thallium(I) orthoborate (P63/m, no. 176), neutral O vacancy, 28-atom cell, μ_i = μ_i(pure element)
functional: r2SCAN
E_f: 4.99 eV

Be2ZnCd2SSe4 (Cm)
functional: mBEEF
calculated energy band gap: 2.27 eV

BaScAuS3 (P21/m, no. 11), neutral S vacancy (next to 1 Au and 2 Sc), calculated in a cell of 48 atoms
functional: HSE06
calculated largest gap near E_F: 1.811 eV
calculated E_LUMO − E_HOMO: 1.811 eV

chalcopyrite zinc tin arsenide, Mn on the Zn site, 1 in every 8 substituted
functional: HSE06
energy of substitution: 0.03 eV